| crystal | method | Co z-coordinate relative to the top atoms of the clean slab (positive towards vacuum) [Å] | off-site displacement of Co [Å] | minimum Co–Cu interatomic distance [Å] | Bader charge on Co [e] | change in the slab's magnetic moment [μB] | maximum atomic displacement d_max in the host [Å] |
|---|---|---|---|---|---|---|---|
| Cu(100) with one top-layer Cu atom replaced by Co | rev-vdW-DF2 | -0.03 | 0.03 | 2.49 | 0.08 | 1.6 | 0.03 |